Calculated properties

In$_{3}$GaAsBi$_{3}$ (space group #25) was studied in PET-OMat-S (machine-learned potential), where its lowest Γ-point phonon frequency excluding acoustic modes (imaginary reported as negative) equals 21.31 1/cm.
Within DFT-r2SCAN, TlSe-type InGaSe$_{2}$ (-4.5% (100) biaxial strain) is found to have a cell volume per atom of 24.8 Å³ per atom.
WTaIrPt (space group #25) (pressurized to 8 GPa) was studied in LAK, where its N(E) within ~0.2 eV of E$_{F}$ equals 0.597 states/eV per atom and its ⟨v$_{F}$⟩ equals 4.488 10⁵ m/s.
Within WC, Nb$_{3}$W$_{2}$Mo (space group #156) is found to have a N(E) within ~0.2 eV of E$_{F}$ of 0.641 states/eV per atom.
Within DFT-PBEsol, CsSi (space group I41/acd) (+2.25% biaxial strain in the (100) plane, other dimensions held) is found to have an average electron effective mass of 0.56 m0.
Within PBE+D3(BJ), HfZrTa$_{2}$S$_{8}$ (space group #10) (under uniaxial strain of -3% in the [010] direction, other dimensions fixed) is found to have a N(E) within ~0.4 eV of E$_{F}$ of 0.324 states/eV per atom, an E$_{strain}$ of 9.878 meV/atom and a uniaxial stress (tension positive) of -5.449 GPa.
Within rVV10, Sc$_{2}$Ge$_{2}$Se$_{2}$S$_{3}$ (space group #156) (-1% (0001) biaxial strain) is found to have an out-of-plane strain normal to (0001) of 0.729 %.
Rb$_{4}$CdAsP (space group #160) was studied in DFT-PBEsol, where its E$_{f}$ equals -0.35 eV per atom.